First-principles data

Compound  Theory  Cell parameter a [Å]  Lattice parameter c [Å]  observed
chalcopyrite cadmium silicon diarsenide  DFT (PBE)  5.967  11.079  a = 5.883 Å (chalcopyrite, 298 K)